DFT results

When layered hexagonal Al0.75Sc0.25N with Si donors on 6.25% of the cation sublattice and compensating metal-site vacancies on 2.08% of it, flat layers imposed (Al32Sc12Si3N48 SQS supercell, one configuration, coherent with wurtzite (0001) at -3% biaxial strain) is calculated with HSE06 on r2SCAN+rVV10 geometries (remark: not checked against measurements), the relative energy with respect to the wurtzite film is 490.4 meV per formula unit. We ran DFT (LDA) on Ca/Hf co-substituted AlN in the layered hexagonal phase, kept flat, with cation-site fractions of 8.33% and 8.33%, respectively (Al40Ca4Hf4N48 SQS supercell, one configuration, coherent with wurtzite (0001) at 0% biaxial strain) (remark: not checked against measurements) and found that its relative energy with respect to the wurtzite film is 325.5 meV per formula unit. When layered hexagonal (held flat) AlN with O on 6.25% of the anion sites and compensating vacancies on 2.08% of the cation sites (clamped to the wurtzite phase's (0001) plane at +2% biaxial strain, Al47N45O3 cell) is calculated with r2SCAN+rVV10 (remark: not checked against measurements), the relative energy with respect to the wurtzite film is 260.4 meV per formula unit. We ran DFT (LDA) on layered hexagonal AlN with Hf donors on 6.25% of the cation sublattice and compensating metal-site vacancies on 2.08% of it, flat layers imposed (Al44Hf3N48 SQS supercell, one configuration, coherent with wurtzite (0001) at +3% biaxial strain) (remark: not checked against measurements) and found that its relative energy with respect to the wurtzite film is 132.4 meV per formula unit. We ran DFT-r2SCAN on h-BN-like ZnO with 8.33% Cd substitution on the cation sublattice, layers constrained to be planar (Zn44Cd4O48 SQS supercell, one configuration, coherent with wurtzite (0001) at -1% biaxial strain) (remark: not checked against measurements) and found that its relative energy with respect to the wurtzite film is 294.5 meV per formula unit. When layered hexagonal AlN with Zr donors on 6.25% of the cation sublattice and compensating metal-site vacancies on 2.08% of it, flat layers imposed (Al44Zr3N48 SQS supercell, one configuration, coherent with wurtzite (0001) at +2% biaxial strain) is calculated with DFT-PBEsol (remark: not checked against measurements), the relative energy with respect to the wurtzite film is 167.2 meV per formula unit. When Mg/Si co-substituted AlN in the layered hexagonal phase, kept flat, with cation-site fractions of 16.7% and 16.7%, respectively (Al32Mg8Si8N48 SQS supercell, one configuration, coherent with wurtzite (0001) at +2% biaxial strain) is calculated with HSE06 on r2SCAN+rVV10 geometries (remark: not checked against measurements), the relative energy with respect to the wurtzite film is 299.0 meV per formula unit.